Simulation summary

optB88-vdW//rev-vdW-DF2 predicts that the reaction NH* + O* → OH* + N* on Al-terminated RuAl(100) (remark: the same calculation in rev-vdW-DF2 missed its lab check; a lower minimum lies just before the saddle) has an ETS − EIS, with the reactants adsorbed separately as the initial state of 0.72 eV.
ωB97M-V//ωB97X-D3(BJ) predicts that the gas-phase dissociative ionization e⁻ + TiCl3(OtBu) → TiCl2(OtBu)⁺ + Cl + 2 e⁻ (remark: not checked against measurements) has a thermochemical threshold at 0 K of 11.89 eV.
transition-state theory on ωB97M-V//PBE0-D3(BJ) gives the gas-phase reaction WOCl4 + NH3 → WOCl3(NH2) + HCl (remark: not checked against measurements; the barrier from the reactants' complex may be much higher) a log10 of the pseudo-first-order rate constant in s⁻¹ at 100 Pa of co-reactant and 200 °C of -4.3, a log10 of the pseudo-first-order rate constant in s⁻¹ at 100 Pa of co-reactant and 300 °C of -3.0 and a log10 of the pseudo-first-order rate constant in s⁻¹ at 100 Pa of co-reactant and 400 °C of -2.1.
ωB97X-D3(BJ) gives gaseous CHF2CF2⁻ (singlet, anion of: 1,1,2,2-tetrafluoroethyl radical) a shortest C–F bond length of 1.379 Å, a longest C–F bond length of 1.445 Å, a C–C distance of 1.522 Å and a C-H bond distance of 1.102 Å.
transition-state theory on optB88-vdW//r²SCAN+rVV10 predicts that the reaction Zr(NMe2)4 → Zr(NMe2)3* + NMe2* (Zr(NMe2)4 = tetrakis(dimethylamido)zirconium) on clean Cu(111) surface (0.88 nm² supercell, gas pressure 10 Pa) (remark: r2SCAN+rVV10 missed its lab check on sticking probabilities; crowded by its periodic images) has a log10 k_fwd (k_fwd in s⁻¹, adsorbed reactant) at 250 °C of 6.9.
rev-vdW-DF2 in Quantum ESPRESSO on VASP's geometries predicts that a bilayer of H-WSTe (Te-W-S from the bottom) on WSe2 in AbA BcB stacking (stacking sequence read from the bottom up, capital letters denote anions, lattice-matched by strain) (remark: not checked against measurements; a Janus layer's step is sensitive to this code's pseudopotentials) has an electrostatic potential jump from the vacuum below to the vacuum above of -1294.8 mV.
DD-RSH-CAM gives a substitutional Rh impurity at the Si site in GeSi3 (P-4m2, #115) (chemically ordered alloy, 1c position with a first shell of 4 Si at a mean radius of 2.36 Å) (remark: this method missed its lab check) a highest thermodynamically stable charge state of 1 e and a lowest stable defect charge state of -1 e.
r2SCAN gives aluminum on the silicon sublattice at a threading edge dislocation with b = 1/3⟨11-20⟩ in silicon carbide (SiC) (P63mc, #186) (4H, Burgers vector b = 1/3⟨11-20⟩, dislocation line ∥ [0001], (1-100) glide plane, most stable core found, one defect every 10.1 Å along the dislocation) a nearest-neighbour distance of Al in the bulk, charge state -1 of 1.98 Å and a Löwdin charge of Al in the bulk, charge state -1 of 0.83 e.
a mean-field microkinetic model on r²SCAN+rVV10//rev-vdW-DF2 (worse than guessing on published processes) gives the IrCp(cod)/H2 thermal ALD process for Ir on Ir(211) (doses: 10 Pa for 2 s then 100 Pa for 10 s, with 5 s purges, cod: 1,5-cyclooctadiene) (remark: this model missed its lab check; every site acts as a step edge in the model; the model has no sink for the precursor's carbon, so any that stays limits growth; self-limited growth) a net GPC (Ir, 300 °C) of 1.5 atoms/nm² and a net GPC (Ir, 400 °C) of 1.5 atoms/nm².
RPBE on rescaled rev-vdW-DF2 geometries gives Hf in place of one Rh atom 1.2 Å below the Rh(110) surface (remark: the same calculation in rev-vdW-DF2 missed its lab check on pure metals) a ΔE_sub (Hf from Hf(s), Rh to Rh(s)) of -2.78 eV and a segregation energy E_seg with respect to the same type of site at a depth of 5.2 Å (negative if this site is favoured) of -0.33 eV.
r²SCAN+rVV10 predicts that polar orthorhombic (Pca21) Hf0.5Zr0.5O2 with Ce on 6.25% of the cation sites (εxx = εyy = +3% referred to the polar phase's (111) plane, this phase's own lowest-energy orientation, one SQS realization, Hf15Zr15Ce2O64) (remark: not checked against measurements) has a shortest pseudocubic lattice parameter of 5.137 Å, a middle pseudocubic lattice parameter of 5.141 Å and a max(apc, bpc, cpc) of 5.340 Å.
harmonic transition-state theory on rev-vdW-DF2 predicts that the reaction HCl* → Cl* + H* on Si-terminated Mo3Si(110) (remark: this method missed its lab check on barriers; the saddle is mainly another motion than the bond's breaking) has a log₁₀ of the forward rate constant kf (s⁻¹) at 200 °C of 12.7, a log₁₀ of the forward rate constant kf (s⁻¹) at 300 °C of 12.8, a log₁₀ of the forward rate constant kf (s⁻¹) at 400 °C of 12.8, a log10 of the reverse rate constant in s⁻¹ at 300 °C, per site at unit coverages of 6.5 and a log10 of the reactive sticking coefficient at 300 °C of -0.1.